Relaxed structures from a DFT study of an O vacancy near the interface of HfO2/SiO2 on Si(001) (model 2)

They can include metastable forms and reference structures, such as a clean host or a free molecule. Learned potentials proposed many of the starting structures, and made any amorphous part.

A periodic cell (H4Hf33O129Si122, charge +2), relaxed in r2SCAN:
288
Lattice="10.8885 0 0 0 10.8885 0 -0.2638 -0.329 39.0348" pbc="T T T"
O 7.946 8.006 0.183
O 2.722 8.084 0.266
O 2.672 2.6 0.355
Si 7.378 1.591 0.525
Si 1.629 6.905 0.539
Si 8.972 3.441 0.625
Si 6.804 6.906 0.596
Si 9.048 9.158 0.557
Si 1.588 1.431 0.685
Si 3.736 3.76 0.749
Si 3.837 9.206 0.689
Si 5.475 2.519 1.779
Si 8.008 5.236 1.833
Si 10.776 8.009 1.76
Si 10.757 2.543 1.906
Si 2.669 10.734 2.015
Si 8.086 10.765 2.018
Si 2.592 5.332 2.053
Si 5.354 8.048 2.051
Si 9.434 6.62 3.161
Si 1.215 9.353 3.24
Si 4.094 1.222 3.254
Si 9.509 1.166 3.346
Si 1.188 3.945 3.298
Si 6.687 3.918 3.257
Si 4.005 6.647 3.365
Si 6.691 9.439 3.359
Si 2.655 2.58 4.604
Si 8.084 2.568 4.635
Si 8.101 7.998 4.609
Si 5.356 5.252 4.686
Si 10.742 5.311 4.66
Si 2.594 8.024 4.654
Si 10.827 10.691 4.704
Si 5.341 10.771 4.734
Si 1.314 1.202 5.99
Si 6.732 1.234 6.034
Si 3.977 3.922 6.03
Si 9.413 3.932 6.016
Si 6.729 6.644 5.987
Si 1.247 6.653 6.005
Si 9.436 9.344 6.024
Si 3.957 9.379 6.024
Si 5.365 2.582 7.406
Si 10.816 2.562 7.352
Si 2.614 5.3 7.385
Si 8.065 5.296 7.391
Si 5.344 7.998 7.362
Si 10.794 7.997 7.405
Si 2.624 10.739 7.409
Si 8.074 10.729 7.388
Si 4.007 1.203 8.734
Si 9.447 1.214 8.722
Si 1.261 3.93 8.73
Si 6.706 9.351 8.724
Si 6.72 3.952 8.769
Si 9.425 6.641 8.75
Si 3.981 6.658 8.75
Si 1.261 9.366 8.757
Si 2.652 2.579 10.082
Si 8.125 2.598 10.122
Si 5.346 5.308 10.136
Si 10.774 5.272 10.112
Si 2.627 8.021 10.147
Si 8.062 8 10.12
Si 5.354 10.715 10.092
Si 10.753 10.707 10.109
Si 1.258 1.205 11.363
Si 6.749 1.189 11.388
Si 4.005 3.92 11.474
Si 1.218 6.64 11.458
Si 6.716 6.656 11.504
Si 4.009 9.391 11.499
Si 9.39 9.357 11.505
Si 9.459 3.957 11.554
Si 2.58 -0.098 12.779
Si 0.008 2.532 12.824
Si 5.431 2.52 12.777
Si 2.594 5.289 12.799
Si 8.041 5.311 12.944
Si 10.731 7.963 12.875
Si 5.402 8.054 12.89
Si 8.024 10.76 12.855
Si 9.482 1.197 14.127
Si 3.961 1.271 14.099
Si 3.989 6.639 14.112
Si 1.25 9.382 14.102
Si 1.376 3.853 14.229
Si 6.717 3.833 14.255
Si 6.655 9.497 14.326
Si 9.338 6.708 14.37
Si 4.959 4.926 15.351
Si 10.542 4.939 15.403
Si 2.781 8.181 15.405
Si 3.396 3.136 15.469
Si 10.647 10.559 15.468
Si 8.364 2.665 15.578
Si 4.862 10.56 15.581
Si 8.268 8.481 15.736
O 9.418 3.869 15.895
O 3.858 9.309 15.9
O 9.524 9.485 16.01
H 0.408 0.31 16.641
O 0.48 5.332 16.712
O 2.036 7.496 16.66
H 5.271 5.286 16.761
O 5.029 0.431 17.003
O 8.034 1.893 16.956
O 3.791 2.728 17.019
O 7.536 8.338 17.189
Si 1.179 6.475 17.575
Si 4.635 1.701 17.964
O -0.023 7.305 18.239
Si 7.599 1.462 18.481
O 2.165 5.638 18.541
O 7.529 10.716 18.498
O 6.079 2.088 18.615
Si 7.565 9.105 18.649
O 3.868 7.473 19.089
O 3.572 1.505 19.181
O 8.913 8.648 19.401
O 4.201 10 19.419
O 6.32 8.516 19.518
O 8.654 2.026 19.559
Si 10.325 7.887 19.65
Si 3.082 6.205 19.742
Si 4.745 8.563 19.907
Si 3.627 0.335 20.282
O 4.213 5.2 20.258
O 0.584 8.758 20.3
O 10.453 3.822 20.573
O 9.922 6.596 20.603
Si 9.65 2.414 20.837
O 6.81 5.788 20.82
O 2.017 6.561 20.931
O 2.212 -0.126 20.96
O 10.733 1.166 21.019
Si 5.427 5.126 21.331
O 4.24 8.39 21.45
O 4.568 0.7 21.523
O 5.554 3.57 21.703
O 6.965 10.453 21.717
Hf 8.264 6.678 21.803
Hf 1.942 8.507 21.768
Si 1.009 0.545 21.948
Hf 0.257 5.234 21.867
O 8.757 2.462 22.194
O 9.106 8.633 22.226
Si 5.692 0.216 22.541
O 6.828 7.962 22.687
Si 7.713 9.362 22.674
O 0.659 10.013 22.703
O 5.081 5.783 22.827
O 9.241 5.422 22.895
O 1.686 1.563 22.955
O 0.567 7.36 22.995
O 0.024 3.663 23.05
O 2.041 5.025 23.148
O 6.115 1.486 23.465
Hf 5.431 3.494 23.645
O 2.92 8.195 23.562
Hf 4.925 7.723 23.676
O 5.401 9.986 23.711
Hf 9.143 3.325 23.949
O 8.176 10.082 24.048
Hf 1.642 3.186 24.143
Hf 10.358 8.874 24.068
O 3.697 2.78 24.328
O 7.221 3.987 24.288
Hf 1.958 6.562 24.504
O 8.939 7.728 24.998
Hf 6.718 0.372 25.243
O -0.102 2.41 25.227
O 3.815 6.537 25.212
O 8.29 1.852 25.285
O 6.146 7.505 25.327
O 0.635 5.215 25.352
O 0.095 10.252 25.434
O 0.649 7.821 25.64
O 5.231 4.357 25.87
O 9.101 4.466 25.942
O 5.845 1.944 26.119
Hf 9.961 6.328 26.134
O 2.073 3.36 26.161
Hf 9.833 0.827 26.302
Hf 3.94 2.721 26.433
Hf 7.186 3.583 26.415
Hf 7.492 8.542 26.503
O 5.74 10.026 26.475
O 8.246 10.458 26.544
Hf 5.166 6.266 26.791
Hf 0.241 3.704 27.042
Hf 1.224 9.407 27.172
O 3.369 0.946 27.276
O 3.121 8.752 27.255
O 8.956 7.519 27.51
O 6.847 5.21 27.558
O 9.749 2.315 27.701
O 0.099 0.047 27.895
O -0.163 5.542 27.875
O 6.256 7.747 27.889
Hf 4.516 10.091 28.164
O 7.234 2.759 28.32
O 3.902 3.472 28.341
O 3.83 6.171 28.288
O 1.14 2.71 28.539
O 0.753 8.001 28.496
O 6.489 10.081 29.104
Hf 2.92 1.858 29.182
O 2.358 10.034 29.217
Hf 9.942 7.082 29.306
Hf 2.726 7.691 29.294
O 4.631 0.804 29.468
Hf 10.537 1.359 29.452
Hf 7.171 4.46 29.537
Hf 6.632 1.233 29.609
O 8.642 0.727 29.661
O 4.463 8.585 29.693
O 8.888 5.394 29.759
Hf 6.4 8.095 29.935
Hf 4.134 4.764 30.03
O 5.943 6.002 30.024
O 8.564 8.391 30.105
O 5.654 3.17 30.293
O 1.525 1.239 30.503
O 2.711 6.018 30.563
O 2.912 3.259 30.827
O 10.55 10.448 30.782
O 10.504 2.834 31.044
O -0.166 6.4 31.024
O 1.802 8.205 31.104
Hf 1.672 10.177 31.191
Hf 8.588 10.246 31.24
O 7.847 3.775 31.395
O 7.041 1.085 31.55
Hf 9.691 4.686 31.593
O 6.808 9.192 31.708
Hf 1.392 2.723 32.02
O 3.399 10.312 32.129
O 4.926 4.744 32.163
Hf 6.138 2.843 32.324
Hf 1.528 6.527 32.28
O 0.794 4.57 32.535
O 5.386 7.432 32.597
O 1.162 0.747 32.913
O 4.691 1.579 32.895
Si 4.728 6.028 33.161
Si 6.224 8.721 33.156
O 9.055 10.139 33.205
Si 4.22 0.104 33.324
O 8.971 5.352 33.306
O 3.167 6.284 33.399
O 0.474 7.621 33.572
O 5.359 9.926 33.815
O 6.514 3.319 34.206
O 7.452 8.34 34.161
Si 1.695 0.93 34.423
O 1.591 2.63 34.403
O 5.597 5.798 34.502
Si 8.778 9.267 34.547
O 3.173 0.345 34.601
Si 9.184 5.151 34.877
Si -0.176 7.748 35.032
O 10.158 3.837 35.069
Si 6.352 4.553 35.2
Si 0.792 3.598 35.512
O 9.908 6.423 35.549
O 0.734 0.399 35.617
O 1.582 4.967 35.727
O 7.827 4.951 35.733
O 8.218 10.187 35.813
O 1.157 7.638 36.077
O 5.4 4.301 36.5
Si 1.824 6.275 36.661
O 0.771 2.691 36.867
O 3.451 6.292 36.893
Si 0.268 1.155 36.973
O 9.559 1.1 37.156
Si 8.474 -0.098 37.265
Si 4.593 5.286 37.475
O 7.178 0.554 38.054
O 1.087 5.945 38.11
O 9.132 9.625 38.222
O 0.913 0.457 38.287
H 9.108 3.533 38.295
O 5.683 6.159 38.326
O 3.852 4.248 38.466
H 4.194 9.463 38.512

A periodic cell (H4Hf33O129Si122, charge +2), relaxed in r2SCAN:
288
Lattice="10.8885 0 0 0 10.8885 0 -0.2638 -0.329 39.0348" pbc="T T T"
O 2.766 7.896 0.195
O 7.98 7.952 0.183
O 2.667 2.553 0.359
Si 9.035 9.158 0.54
Si 7.366 1.622 0.74
Si 6.901 6.829 0.71
Si 3.832 9.082 0.711
Si 1.547 1.43 0.755
Si 8.993 3.407 0.798
Si 1.666 6.784 0.768
Si 3.793 3.618 0.876
Si 10.778 7.99 1.767
Si 5.474 2.448 1.961
Si 10.788 2.504 2.033
Si 8.054 5.204 1.971
Si 2.656 10.659 1.982
Si 5.382 7.975 2.071
Si 8.121 10.711 2.065
Si 2.688 5.227 2.169
Si 9.483 6.599 3.249
Si 4.076 1.101 3.334
Si 1.238 9.296 3.279
Si 9.537 1.095 3.432
Si 1.234 3.883 3.416
Si 6.712 3.877 3.38
Si 6.713 9.375 3.404
Si 4.074 6.589 3.456
Si 2.678 2.493 4.676
Si 8.113 2.501 4.699
Si 10.784 5.272 4.723
Si 2.623 7.963 4.684
Si 8.12 7.955 4.659
Si 5.393 5.205 4.787
Si -0.028 10.621 4.759
Si 5.356 10.68 4.782
Si 1.336 1.131 6.061
Si 6.743 1.168 6.081
Si 3.999 3.852 6.095
Si 9.443 3.877 6.07
Si 1.284 6.608 6.065
Si 6.77 6.599 6.064
Si 3.975 9.303 6.084
Si 9.456 9.288 6.083
Si 5.39 2.517 7.446
Si 10.837 2.502 7.391
Si 2.635 5.239 7.424
Si 8.096 5.235 7.436
Si 5.363 7.936 7.409
Si 10.82 7.941 7.441
Si 8.088 10.673 7.421
Si 2.649 10.671 7.454
Si 4.028 1.143 8.777
Si 9.46 1.157 8.76
Si 1.28 3.871 8.771
Si 6.739 3.894 8.811
Si 3.999 6.593 8.794
Si 9.455 6.582 8.79
Si 1.276 9.31 8.803
Si 6.722 9.296 8.766
Si 2.668 2.52 10.101
Si 8.144 2.544 10.143
Si 10.792 5.211 10.136
Si 8.085 7.94 10.131
Si 10.762 10.648 10.128
Si 5.371 10.657 10.117
Si 5.357 5.242 10.16
Si 2.645 7.963 10.17
Si 1.267 1.148 11.383
Si 6.769 1.132 11.409
Si 4.014 3.857 11.503
Si 1.234 6.583 11.48
Si 6.733 6.6 11.513
Si 4.024 9.336 11.525
Si 9.403 9.293 11.528
Si 9.476 3.9 11.581
Si 0.022 2.478 12.828
Si 5.441 2.453 12.775
Si 2.605 5.234 12.807
Si 2.585 10.733 12.777
Si 8.043 5.252 12.938
Si 10.744 7.903 12.88
Si 5.428 7.999 12.883
Si 8.04 10.699 12.855
Si 9.494 1.138 14.132
Si 3.96 1.218 14.104
Si 4.011 6.593 14.102
Si 1.257 9.327 14.114
Si 1.36 3.821 14.248
Si 6.716 3.773 14.251
Si 6.664 9.449 14.337
Si 9.333 6.652 14.369
Si 4.957 4.868 15.331
Si 3.38 3.096 15.423
Si 10.507 4.883 15.386
Si 2.813 8.136 15.367
Si 8.358 2.608 15.54
Si 10.648 10.5 15.466
Si 4.869 10.507 15.552
Si 8.278 8.426 15.704
O 9.403 3.805 15.919
O 3.871 9.258 15.932
O 9.524 9.433 16.049
H 0.408 0.245 16.648
O 2.087 7.41 16.636
O 0.379 5.304 16.745
H 5.253 5.208 16.753
O 8.021 1.832 16.942
O 5.052 0.37 17.003
O 3.794 2.699 16.994
O 7.559 8.272 17.199
Si 1.15 6.451 17.504
Si 4.635 1.663 17.899
O -0.004 7.377 18.169
Si 7.577 1.414 18.438
O 2.064 5.599 18.549
O 7.556 10.663 18.542
O 6.062 2.029 18.624
Si 7.547 9.054 18.617
O 3.553 1.473 19.129
O 3.85 7.402 19.062
O 4.137 9.938 19.401
O 8.621 1.993 19.55
O 6.291 8.492 19.516
O 8.825 8.516 19.495
Si 10.326 7.882 19.575
Si 3.036 6.147 19.69
Si 4.716 8.512 19.85
Si 3.621 0.322 20.22
O 4.142 5.12 20.226
O 0.535 8.772 20.295
O 9.979 6.566 20.53
O 10.461 3.751 20.576
O 6.754 5.764 20.72
Si 9.63 2.345 20.786
O 2.001 6.54 20.915
O 2.221 -0.146 20.953
O 10.714 1.103 20.977
Si 5.393 5.075 21.243
O 4.203 8.329 21.406
O 4.57 0.712 21.454
Hf 8.226 6.72 21.588
O 5.568 3.53 21.659
Hf 1.955 8.494 21.671
Hf 0.222 5.225 21.769
O 6.973 10.513 21.82
Si 1.002 0.519 21.903
O 8.783 2.396 22.189
O 9.057 8.7 22.302
Si 5.611 0.218 22.544
O 6.764 7.925 22.553
O 9.121 5.432 22.716
Si 7.607 9.325 22.724
O 0.674 9.994 22.686
O 5.041 5.719 22.764
O 1.623 1.573 22.919
O 0.535 7.312 22.954
O -0.029 3.769 23.101
O 2.055 4.986 23.125
O 5.976 1.476 23.529
O 2.85 8.179 23.503
Hf 5.351 3.599 23.587
Hf 4.865 7.752 23.554
O 5.214 9.922 23.6
Hf 9.08 3.345 23.879
Hf 10.393 8.813 23.952
Hf 1.6 3.172 24.112
O 7.847 9.882 24.236
O 3.672 2.806 24.331
O 7.161 3.991 24.257
Hf 1.944 6.525 24.427
O 8.958 7.671 24.914
O -0.138 2.428 25.22
O 3.783 6.579 25.168
O 6.12 7.528 25.193
Hf 6.634 0.467 25.279
O 8.249 1.889 25.268
O 0.621 5.251 25.365
O -0.04 10.251 25.367
O 0.656 7.836 25.608
O 5.201 4.407 25.843
O 9.082 4.493 25.922
O 2.031 3.384 26.137
Hf 9.947 6.339 26.112
Hf 9.79 0.864 26.29
O 5.831 1.99 26.3
Hf 7.548 8.616 26.252
Hf 3.904 2.783 26.431
Hf 7.157 3.647 26.369
O 5.642 10.073 26.406
O 8.18 10.556 26.589
Hf 5.17 6.346 26.684
Hf 0.227 3.739 27.017
Hf 1.107 9.397 27.009
O 3.308 1.01 27.256
O 3.013 8.942 27.311
O 9.021 7.687 27.427
O 6.845 5.293 27.493
O 9.768 2.333 27.705
O 6.33 7.821 27.697
O 0.102 0.047 27.879
O -0.19 5.602 27.879
Hf 4.503 10.248 28.119
O 3.826 6.287 28.213
O 7.369 2.898 28.301
O 3.832 3.53 28.325
O 1.138 2.736 28.524
O 0.792 8.134 28.524
O 6.494 10.201 29.013
Hf 2.869 1.837 29.194
Hf 9.952 7.234 29.241
Hf 2.768 7.811 29.256
O 4.714 1.003 29.357
Hf 10.544 1.428 29.441
O 2.542 10.384 29.443
Hf 6.684 1.356 29.488
Hf 7.193 4.605 29.463
O 8.676 0.729 29.64
O 4.512 8.679 29.575
Hf 6.473 8.194 29.673
O 8.861 5.606 29.757
Hf 4.143 4.821 29.93
O 5.934 6.131 29.935
O 8.576 8.54 30.058
O 5.696 3.319 30.19
O 2.758 6.13 30.511
O 1.442 1.348 30.571
O 2.898 3.347 30.802
O 10.482 2.977 30.982
O -0.145 6.587 30.994
O 10.519 10.504 31.048
O 1.877 8.349 31.116
Hf 8.53 10.341 31.229
O 7.88 3.906 31.338
Hf 1.748 10.32 31.314
O 7.009 1.192 31.436
Hf 9.682 4.858 31.547
O 6.655 9.093 31.594
Hf 1.371 2.87 31.994
O 4.992 4.815 32.082
Hf 6.208 2.995 32.225
Hf 1.576 6.592 32.162
O 3.507 10.315 32.325
O 0.72 4.705 32.475
O 4.923 7.515 32.723
O 4.704 1.778 32.815
O 1.344 0.949 32.992
Si 5.97 8.673 32.979
O 8.968 5.658 33.218
Si 4.597 5.946 33.187
O 8.408 10.567 33.299
Si 4.293 0.35 33.363
O 3.025 5.92 33.396
O 0.855 7.534 33.808
O 5.643 10.224 33.775
O 6.684 3.415 34.1
O 7.109 8.422 34.127
Si 7.425 10.006 34.406
Si 1.827 1.169 34.524
O 1.63 2.864 34.483
O 5.506 5.757 34.495
O 3.34 0.623 34.686
Si 9.161 5.41 34.783
O 10.123 4.067 34.897
Si 6.409 4.586 35.158
Si 0.629 6.941 35.239
Si 0.673 3.751 35.515
O 9.98 6.62 35.529
O 7.823 5.218 35.631
O 0.874 0.586 35.669
O 1.353 5.274 35.75
O 7.563 10.404 35.925
O 1.535 7.54 36.435
O 5.597 4.137 36.475
O 0.533 2.858 36.846
O 9.452 1.022 36.878
Si 0.153 1.256 36.978
O 3.658 5.928 37.003
Si 2.093 6.153 37.106
Si 8.271 -0.002 37.328
Si 4.856 4.987 37.625
O 8.943 9.642 38.129
O 7.118 0.737 38.184
O 0.716 0.604 38.321
O 1.21 5.645 38.34
H 9.085 3.414 38.424
O 5.897 5.927 38.395
O 4.12 3.916 38.536
H 4.177 9.313 38.509

A periodic cell (H4Hf33O129Si122, charge +1, net moment 1 μB), relaxed in r2SCAN:
288
Lattice="10.8885 0 0 0 10.8885 0 -0.2638 -0.329 39.0348" pbc="T T T"
O 2.765 7.932 0.236
O 7.977 7.961 0.2
O 2.667 2.566 0.368
Si 9.031 9.17 0.541
Si 7.365 1.631 0.743
Si 6.892 6.841 0.714
Si 3.837 9.107 0.731
Si 1.546 1.44 0.752
Si 8.989 3.419 0.8
Si 1.673 6.803 0.764
Si 3.793 3.631 0.879
Si 10.777 8.001 1.765
Si 5.472 2.459 1.966
Si 10.786 2.515 2.031
Si 8.049 5.215 1.974
Si 2.655 10.681 1.996
Si 5.383 7.989 2.085
Si 8.121 10.723 2.071
Si 2.686 5.242 2.17
Si 9.481 6.611 3.248
Si 4.075 1.118 3.344
Si 1.235 9.308 3.28
Si 9.537 1.107 3.434
Si 1.233 3.895 3.415
Si 6.71 3.888 3.384
Si 6.716 9.388 3.413
Si 4.072 6.6 3.461
Si 2.676 2.508 4.681
Si 8.112 2.512 4.702
Si 10.782 5.282 4.723
Si 2.62 7.974 4.686
Si 8.121 7.965 4.663
Si 5.391 5.216 4.791
Si -0.029 10.633 4.762
Si 5.355 10.692 4.787
Si 1.335 1.142 6.064
Si 6.743 1.179 6.085
Si 3.997 3.864 6.101
Si 9.443 3.888 6.072
Si 1.281 6.617 6.066
Si 6.769 6.609 6.068
Si 3.973 9.313 6.087
Si 9.456 9.299 6.087
Si 5.388 2.526 7.449
Si 10.836 2.512 7.394
Si 8.095 5.245 7.438
Si 2.632 5.25 7.427
Si 5.362 7.946 7.412
Si 10.818 7.949 7.444
Si 8.086 10.683 7.424
Si 2.648 10.681 7.456
Si 4.027 1.152 8.78
Si 9.459 1.166 8.762
Si 1.278 3.88 8.774
Si 6.738 3.903 8.813
Si 3.998 6.603 8.797
Si 9.453 6.592 8.794
Si 1.275 9.317 8.804
Si 6.721 9.305 8.769
Si 2.667 2.529 10.103
Si 8.142 2.553 10.145
Si 10.79 5.22 10.14
Si 8.081 7.949 10.136
Si 5.369 10.664 10.121
Si 10.76 10.654 10.127
Si 5.356 5.251 10.161
Si 2.643 7.972 10.173
Si 6.768 1.141 11.411
Si 1.267 1.151 11.379
Si 4.014 3.866 11.505
Si 1.233 6.591 11.483
Si 6.73 6.607 11.518
Si 4.022 9.342 11.53
Si 9.402 9.302 11.531
Si 9.474 3.907 11.583
Si 0.02 2.478 12.821
Si 5.44 2.463 12.777
Si 2.604 5.24 12.81
Si 2.583 10.74 12.778
Si 8.043 5.26 12.941
Si 10.742 7.911 12.884
Si 5.421 8.003 12.89
Si 8.039 10.707 12.857
Si 9.492 1.147 14.133
Si 3.961 1.224 14.103
Si 4.002 6.598 14.115
Si 1.256 9.334 14.116
Si 1.36 3.816 14.237
Si 6.715 3.783 14.253
Si 6.664 9.454 14.335
Si 9.333 6.659 14.373
Si 4.953 4.871 15.337
Si 3.378 3.096 15.431
Si 10.516 4.886 15.376
Si 2.804 8.144 15.384
Si 8.359 2.62 15.543
Si 4.871 10.514 15.55
Si 10.645 10.506 15.467
Si 8.273 8.43 15.709
O 9.405 3.817 15.917
O 3.872 9.266 15.923
O 9.523 9.436 16.04
H 0.404 0.253 16.648
O 0.436 5.296 16.704
O 2.069 7.445 16.655
H 5.254 5.211 16.758
O 8.014 1.837 16.93
O 5.055 0.383 16.99
O 3.789 2.699 16.997
O 7.543 8.277 17.187
Si 1.162 6.44 17.515
Si 4.634 1.663 17.907
O -0.025 7.309 18.182
Si 7.579 1.415 18.436
O 2.101 5.581 18.525
O 7.53 10.667 18.513
O 6.065 2.04 18.614
Si 7.549 9.057 18.616
O 3.878 7.373 19.046
O 3.552 1.449 19.123
O 8.863 8.565 19.44
O 4.138 9.913 19.364
O 8.642 1.981 19.524
O 6.301 8.484 19.512
Si 10.319 7.859 19.585
Si 3.056 6.127 19.687
Si 4.72 8.495 19.846
Si 3.615 0.282 20.207
O 4.161 5.098 20.218
O 0.557 8.731 20.275
O 9.943 6.558 20.546
O 10.46 3.754 20.551
O 6.769 5.735 20.736
Si 9.643 2.345 20.779
O 2.009 6.51 20.898
O 2.215 10.709 20.933
O 10.732 1.104 20.972
Si 5.4 5.053 21.254
O 4.575 0.662 21.431
O 4.194 8.32 21.392
O 5.568 3.502 21.644
Hf 8.232 6.66 21.661
Hf 1.954 8.459 21.687
Hf 0.236 5.203 21.794
O 6.97 10.455 21.784
Si 1.007 0.489 21.9
O 8.77 2.382 22.156
O 9.051 8.646 22.272
Si 5.622 0.173 22.52
O 6.762 7.885 22.574
Si 7.611 9.286 22.71
O 0.662 9.962 22.669
O 9.166 5.382 22.759
O 5.046 5.692 22.768
O 1.664 1.52 22.914
O 0.544 7.286 22.94
O -0.005 3.686 23.054
O 2.036 4.974 23.125
O 5.996 1.442 23.478
O 2.862 8.144 23.509
Hf 5.389 3.532 23.577
Hf 4.875 7.706 23.597
O 5.238 9.897 23.6
Hf 9.104 3.297 23.877
Hf 10.376 8.779 23.961
Hf 1.612 3.131 24.1
O 7.187 3.97 24.222
O 7.887 9.865 24.203
O 3.68 2.818 24.312
Hf 1.956 6.502 24.455
O 8.938 7.618 24.885
O 8.254 1.853 25.238
O -0.126 2.37 25.192
O 3.794 6.546 25.196
O 6.113 7.518 25.216
Hf 6.627 0.431 25.26
O 0.622 5.231 25.374
O -0.058 10.209 25.358
O 0.634 7.797 25.582
O 9.123 4.426 25.846
O 5.241 4.411 25.874
O 2.023 3.346 26.113
Hf 9.925 6.298 26.111
O 5.813 1.998 26.173
Hf 9.781 0.832 26.281
Hf 7.189 3.641 26.347
Hf 7.56 8.592 26.26
Hf 3.917 2.814 26.416
O 5.624 10.078 26.407
O 8.166 10.534 26.568
Hf 5.2 6.321 26.755
Hf 0.208 3.704 26.998
Hf 1.077 9.34 27.026
O 2.993 9.007 27.249
O 3.354 1.079 27.322
O 7.051 5.359 27.397
O 9.083 7.734 27.397
O 9.739 2.309 27.682
O 6.377 7.823 27.713
O 0.084 0.018 27.871
O 10.6 5.53 27.879
Hf 4.478 10.273 28.122
O 3.821 6.389 28.225
O 7.254 2.877 28.252
O 3.793 3.623 28.275
O 1.115 2.728 28.509
O 0.795 8.037 28.5
O 6.494 10.272 28.983
Hf 2.937 2.024 29.212
Hf 9.915 7.225 29.249
Hf 2.746 7.914 29.334
Hf 10.569 1.403 29.43
Hf 7.087 4.621 29.392
O 4.632 0.953 29.479
Hf 6.631 1.366 29.523
O 2.449 10.122 29.462
O 4.553 8.723 29.556
O 8.658 0.807 29.664
Hf 6.499 8.221 29.691
O 8.738 5.709 29.817
Hf 4.239 4.931 29.898
O 5.992 6.276 30.057
O 8.614 8.611 30.064
O 5.639 3.281 30.224
O 1.529 1.338 30.528
O 2.876 6.267 30.59
O 2.867 3.465 30.793
O 10.508 2.974 30.942
O -0.083 6.462 30.906
O 10.514 10.601 31.038
O 1.738 8.35 31.207
Hf 8.523 10.402 31.232
O 7.862 3.856 31.274
Hf 1.73 10.311 31.328
O 6.987 1.173 31.475
Hf 9.642 4.824 31.496
O 6.66 9.124 31.611
Hf 1.379 2.884 31.965
O 5.04 4.845 32.105
Hf 6.207 3.007 32.223
Hf 1.584 6.531 32.151
O 3.508 10.316 32.327
O 0.68 4.671 32.526
O 4.678 1.804 32.831
O 4.904 7.543 32.778
O 1.338 0.975 32.993
Si 5.969 8.689 32.984
O 8.957 5.609 33.202
Si 4.598 5.957 33.203
O 8.425 10.6 33.321
Si 4.288 0.364 33.355
O 3.027 5.889 33.427
O 0.855 7.522 33.789
O 5.649 10.251 33.783
O 6.686 3.416 34.118
O 7.112 8.448 34.135
Si 7.416 10.036 34.399
Si 1.829 1.173 34.52
O 1.65 2.86 34.526
O 5.496 5.768 34.528
O 3.334 0.611 34.69
Si 9.156 5.386 34.766
O 10.108 4.042 34.93
Si 6.409 4.593 35.159
Si 0.617 6.941 35.213
Si 0.667 3.733 35.522
O 9.975 6.603 35.511
O 7.825 5.224 35.635
O 0.87 0.584 35.671
O 1.346 5.254 35.758
O 7.55 10.424 35.931
O 1.52 7.527 36.423
O 5.611 4.143 36.496
O 9.452 1.026 36.902
O 0.529 2.855 36.87
Si 0.157 1.254 36.977
O 3.647 5.931 37.013
Si 2.077 6.132 37.072
Si 8.262 0.006 37.323
Si 4.855 4.998 37.621
O 8.93 9.649 38.135
O 7.115 0.744 38.197
O 0.721 0.599 38.327
O 1.222 5.665 38.347
H 9.081 3.429 38.428
O 5.88 5.952 38.407
H 4.186 9.339 38.532
O 4.131 3.93 38.551
